Simulation summary

With PET-MAD-S 1.6 (machine-learned potential), we obtain for LuSeF (Cmcm, orthorhombic) a volume of 20 Å³ per atom.
Calculations on In5AlAs3Bi3 (P3m1) with DFT-PBEsol yield a lowest optical phonon at the zone centre (negative if imaginary) of 17.92 cm⁻¹.
Calculations on K2TeO4 (I4/mmm, tetragonal) with PET-OMat-S (machine-learned potential) (remark: without LO-TO splitting) yield a top optical phonon of 682 cm⁻¹.
With DFT-PBEsol, we obtain for Sc3Al2GaN6 (P3m1) (remark: without LO-TO splitting) a top optical phonon of 768 cm⁻¹.
With DFT-PBEsol, we obtain for KTlO2 (R3m, rhombohedral) a volume of 16 Å³ per atom.
With DFT-r2SCAN, we obtain for KZnSH (R-3m) a density of 2.921 g/cm³, a mean distance to the nearest neighbour of 2.125 Å, a lattice constant a of 3.906 Å, a lattice constant c of 35.51 Å and a mean distance from the K site to its 6 nearest neighbours of 2.874 Å.
Calculations on Cu5Al3 (Cmmm, orthorhombic) with rMS-RPBEl yield a density of states within about 0.2 eV of the Fermi level of 0.183 states/eV per atom.
With DFT-PBEsol, we obtain for YGaH6 (R-3m, rhombohedral) a density of states within about 0.2 eV of the Fermi level of 0.118 states/eV per atom.
With DFT-r2SCAN, we obtain for LaIrAs (I41md) (+1% biaxial strain in the (100) plane) a volume of 22 Å³ per atom.
Calculations on Ga4N3As (Pmm2) with DFT (LDA) yield a density of states within about 0.2 eV of the Fermi level of 0.077 states/eV per atom.
Calculations on CsKLi2Te2 (P4mm) with DFT-PBEsol yield an elastic constant C13 of 11.76 GPa, an elastic constant C33 of 19.92 GPa, an elastic constant C44 of 6.86 GPa, a Poisson's ratio (Hill average) of 0.264, a longitudinal speed of sound in a polycrystal of 2.788 km/s and a transverse speed of sound in a polycrystal of 1.580 km/s.
With DFT-r2SCAN, we obtain for ScSb3Ga4O12 (P2) a mean electron mass of 0.64 electron masses.
Calculations on ordered In0.25Al0.75P (Cm, monoclinic) with DFT-PBEsol yield a volume of 22 Å³ per atom.
Calculations on PbSe2 (I4/mcm, tetragonal) (uniaxial strain ε = +0.75% along [100]) with GFN1-xTB (tight binding) (remark: without LO-TO splitting) yield a top optical phonon of 300 cm⁻¹.
With HISS, we obtain for Mo2Ru2CN (Pm, monoclinic) a theoretical band gap of 0.0 eV.
Calculations on NiAsTe (P3m1) with DFT-HSE06 yield a density of states within about 0.2 eV of the Fermi level of 0.331 states/eV per atom and a mean Fermi velocity of 8.661 10⁵ m/s.